First-principles data

crystal	space group	system	theory	remark	γ_surf [J/m²]
CaPt2Be2	I4/mmm	(116) surface	DFT-LDA	-	1.62
hexagonal Ti6Si2B (10-10)	P-62m	-	r2SCAN meta-GGA	-	2.54
monoclinic Zn5Ga12O2N14 (0 1 0)	Pm	-	r2SCAN meta-GGA	-	1.69
cubic CdTe2 (1 1 0)	Pa-3	-	r2SCAN+rVV10	-	0.47
tetragonal Cd4SiAs4 (1 0 1)	I41/amd	-	r2SCAN+rVV10	-	0.43
monoclinic CsTlSn2S3 (2 0 -1)	C2	-	r2SCAN+rVV10	-	0.28
monoclinic PbAs2Te4 (1 1 0)	C2/m	-	r2SCAN+rVV10	perhaps lowered by a distortion	0.31
rhombohedral TaNb6Al (01-12)	R-3m	-	r2SCAN meta-GGA	-	2.54
tetragonal CuHgCdInS4 (1 0 1)	I-4	-	r2SCAN+rVV10	-	0.57
cubic Sc3Ru4In (3 1 0)	Im-3m	-	r2SCAN meta-GGA	-	1.96
tetragonal ZnAl2GeN4 (1 0 2)	I-42m	-	r2SCAN meta-GGA	-	2.30
tetragonal Tm4As3S3 (1 1 0)	P4mm	-	r2SCAN meta-GGA	-	0.77
chalcopyrite MgSnAs2 (0 0 1)	I-42d	-	r2SCAN+rVV10	-	0.86
tetragonal HgCdSi2As4 (1 0 1)	I-4	-	r2SCAN meta-GGA	may be polar	0.68
orthorhombic CsYAgTe3 (0 0 1)	Cmcm	-	r2SCAN+rVV10	-	0.42
trigonal Ba2Ge3O8 (0001)	P-3	-	r2SCAN meta-GGA	-	0.46